Computed values

| Formula | Symmetry | Method | Remark | Result |
|---|---|---|---|---|
| C11H15N3O5 | P21 | r2SCAN+rVV10 | - | computed VBM–CBM gap 4.49 eV |
| Ca4Pd2Al3 | C2/m | DFT (r2SCAN) | metallic, and in good metals electrons carry most of the heat | Pugh's ductility index (B/G) 2.12; v_l 4.37 km/s; S-wave velocity V_S 2.35 km/s; average sound speed v_avg 2.63 km/s; Debye temperature T_D 269 K; minimal lattice thermal conductivity (k_min) 0.60 W m-1 K-1 |
| C18H15ClN4O2 | P-1 | r2SCAN+rVV10 | - | first-neighbor distance r(H–O) 0.98 angstrom; first-neighbor distance r(H–N) 1.04 angstrom; first-neighbor distance r(C–H) 1.08 angstrom; N–N nearest-neighbor distance 1.27 angstrom; first-neighbor distance r(C–N) 1.32 angstrom; first-neighbor distance r(C–O) 1.33 angstrom |
| Rb2CdHf3O8 | R3m | DFT (r2SCAN) | - | energy above hull (E_hull) 69 meV per atom; atomization energy per atom 6.09 eV/atom; density 6.31 g/cm^3; formation energy with SOC -2.913 eV/atom |